Calculated properties

Task: estimate the MACE-MPA-0+D3(BJ) (machine-learned potential) result for SrZnAsH (P3m1).
Answer: stiffness matrix element C44 44.01 GPa, polycrystalline Poisson's ratio ν (Hill average) 0.204, longitudinal sound velocity v$_l$ (polycrystalline) 4.320 km s⁻¹, v$_t$ (polycrystal) 2.633 km s⁻¹ and Θ$_D$ (elastic) 331.1 K

Task: estimate the DFT (PBEsol) result for K$_3$BiTe$_4$ (I$\bar{4}$3m, #217).
Answer: G$_{VRH}$ 4.56 GPa, Young's modulus (Voigt–Reuss–Hill average) 12.23 GPa, stiffness matrix element C11 21.90 GPa, stiffness matrix element C12 8.33 GPa, stiffness matrix element C44 3.47 GPa and polycrystalline Poisson's ratio ν (Hill average) 0.341

When unstrained Al4C3 (9R, R-3m) is measured, a = 3.33, c = 24.89 Å (X-ray diffraction). When unstrained Al4C3 (R-3m) is measured, the density is 2.99 g/cm³ (theoretical density).
Task: estimate the r2SCAN meta-GGA result for rhombohedral Al$_4$C$_3$ (R$\bar{3}$m, #166) (+2.4% [11$\bar{2}$0] uniaxial strain).
Answer: unit-cell edge length c 24.87 Å, ρ$_{calc}$ 2.948 g/cc, average nearest-neighbour interatomic distance 1.960 Å, min. Al–1NN distance 1.914 Å, maximum distance from Al to its first-shell neighbors 2.201 Å and ⟨ε$_⊥$⟩ -0.499 %

Task: estimate the DFT (PBEsol) result for Sc$_4$La$_3$BiO$_{12}$ (P1, #1).
Answer: wavenumber of the lowest-lying optical phonon at the Brillouin zone centre (negative if imaginary) 31.23 1/cm, average electronic part of the relative permittivity 5.362 and isotropically averaged refractive index n(λ → ∞) 2.316

Task: estimate the HSE06+D3 result for ordered BeBr$_{1.5}$I$_{0.25}$Cl$_{0.25}$ (P1, #1).
Answer: frequency of the highest optical mode at Γ in the computed cell 626.4 1/cm and mixing energy relative to Be$_2$Br$_3$I and Be$_2$Br$_3$Cl in the Cm structure 1.924 meV atom⁻¹

Q: What does r2SCAN+rVV10 give for ordered GeS$_{0.5}$Te$_{0.5}$ (R3m, #160) (4 GPa) (remark: without LO-TO splitting)?
A: The ω$_{max}$(Γ) is 229 1/cm.

Q: What does PBEsol+DMFT give for TiAs$_2$O$_6$Cl$_2$ (P$\bar{3}$, #147)?
A: The computed energy band gap is 4.24 eV.

Q: What does r2SCAN-L give for BaMgCu$_2$Al$_2$ (P$\bar{3}$m1, #164)?
A: The formation energy from the elements is -0.23 eV atom⁻¹.

Q: What does r2SCAN+rVV10 give for GeTiO$_3$ (P2$_1$/m, #11)?
A: The formation energy from the elements is -2.43 eV atom⁻¹.

Q: What does r2SCAN meta-GGA give for Ba$_2$NiZnAs$_2$ (P$\bar{6}$m2, #187) (remark: doubtful: two programs disagree under PBEsol)?
A: The ρλ along the c-axis is 48.87 10⁻¹⁶ Ω m².

Task: estimate the HSE06 hybrid DFT result for Bi$_2$S$_3$ (R$\bar{3}$c, #167) (-0.8% [0001] uniaxial strain).
Answer: ⟨ε$_⊥$⟩ 0.335 %

Q: What does HSE06 hybrid DFT give for ordered ThNI$_{0.75}$Br$_{0.25}$ (I4mm, #107)?
A: The computed energy band gap is 3.87 eV.

Task: estimate the HSE06 hybrid DFT result for HfMoGa (I4mm, #107).
Answer: computed energy band gap 0.00 eV

Q: What does HISS give for MgCuGaSe$_3$ (Cm, #8)?
A: The computed energy band gap is 1.79 eV.

Task: estimate the HSE06 hybrid DFT result for Pb5Se3Te2 (R3m).
Answer: computed min. direct gap 1.690 eV

Q: What does LDA (VWN) give for HfPt$_2$Se$_4$Te$_2$ (P$\bar{3}$m1, #164)?
A: The computed energy band gap is 0.00 eV.

When Bi2Te3 (tetradymite-type, R-3m) at ambient pressure is measured, the band gap is 0.13 eV (300 K).
Q: What does r2SCAN+rVV10 give for alpha-Bi$_2$Te$_3$ (4.5 GPa)?
A: The computed energy band gap is 0.43 eV.

Q: What does DFT (PBEsol) give for Al$_4$N$_2$PAs (P3m1, #156)?
A: The electronic DOS in a window of about ±0.2 eV centered on the Fermi energy is 0.083 states/eV per atom.

Q: What does PET-MAD-S 1.6+D3(BJ) (machine-learned potential) give for SrSiAs2 (I-42d) (remark: without LO-TO splitting)?
A: The ω$_{max}$(Γ) is 416 1/cm.

Task: estimate the r2SCAN meta-GGA result for AgCu$_7$ (Fm$\bar{3}$m, #225).
Answer: formation energy from the elements 0.07 eV atom⁻¹

Q: What does DFT-LDA give for HfSn$_3$SSe$_7$ (P3m1, #156) (biaxial ε$_∥$ = -2.4%, (0001) plane)?
A: The mean atomic volume is 23.2 Å³ per atom.

Task: estimate the r2SCAN meta-GGA result for Sr$_2$AgAuO$_4$ (C2/m, #12) (biaxial ε$_∥$ = -0.5%, (100) plane).
Answer: mean atomic volume 15.5 Å³ per atom

Q: What does r2SCAN+SOC give for Co$_5$Al$_4$Ge (P4/mmm, #123)?
A: The electronic DOS in a window of about ±0.2 eV centered on the Fermi energy is 0.339 states/eV per atom, the maximum local spin moment is 0.740 Bohr magnetons and the maximum on-site orbital magnetic moment (absolute value) is 0.016 Bohr magnetons.

Task: estimate the PET-OMAD-S (machine-learned potential) result for BeMg3Te4 (Cm).
Answer: mean atomic volume 30.2 Å³ per atom

Q: What does r2SCAN meta-GGA give for Bi4Te3O4 (Amm2) (on the lattice of Bi4Se3O4)?
A: The average nearest-neighbour interatomic distance is 2.455 Å and the Te-site bond distance averaged over the first neighbor shell is 3.091 Å.

Task: estimate the r2SCAN meta-GGA result for TiNiPt$_5$ (P4/mmm, #123).
Answer: total magnetic moment per atom 0.36 μB/atom

Q: What does r2SCAN meta-GGA give for MgTiCuZn (F$\bar{4}$3m, #216)?
A: The ρ$_{calc}$ is 5.545 g/cc, the average nearest-neighbour interatomic distance is 2.694 Å, the unit-cell parameter a is 6.222 Å and the average distance from the Ti site to its 8 nearest neighbors is 2.694 Å.

Task: estimate the rMS-RPBEl result for ScCoFeGe$_2$ (I$\bar{4}$m2, #119) (-2.25% biaxial strain in (001), no Poisson relaxation).
Answer: electronic DOS in a window of about ±0.2 eV centered on the Fermi energy 0.523 states/eV per atom, strain energy E$_s$ 16.57 meV atom⁻¹ and ⟨σ$_∥$⟩ (tension positive) -7.663 GPa

Q: What does DFT-LDA give for orthorhombic MgSiN2 (Pna21) (+0.75% biaxial strain in the (100) plane)?
A: The mean atomic volume is 10.5 Å³ per atom.

Q: What does HSE12s give for PrGaSe$_2$ (Pm, #6)?
A: The maximum local spin moment is 1.922 Bohr magnetons.

Task: estimate the GW (G₀W₀@HSE06) result for NaBaAs (P6$_3$/mmc, #194).
Answer: computed energy band gap 0.41 eV

Q: What does DFT-LDA give for TaP (Pnma)?
A: The electronic DOS in a window of about ±0.2 eV centered on the Fermi energy is 0.326 states/eV per atom.